{"formula": "monoclinic hafnium oxide", "case": "Hf-site Al neighboring the Li interstitial, charge +1, spin 1/2, about C1 symmetry, nucleus: O with 3 Hf at 2.05 to 2.12 Å, 4.93 Å from the atom with the most spin", "xc": "DD-PBE0 on HSE06 geometries", "remark": "the sign means little, as η is near 1", "¹⁷O NQCC [MHz]": -0.65}
{"formula": "α-Al2O3", "sg": "R-3c", "case": "Rh on Al's site, charge -2, spin 1, about C3 symmetry, nucleus: O with 4 Al at 1.80 to 2.08 Å, 4.25 Å from the atom with the most spin, mean of 3 alike", "xc": "HSE06 hybrid DFT", "remark": "the sign means little, as η is near 1", "¹⁷O NQCC [MHz]": -2.24, "quadrupole asymmetry parameter": 0.92}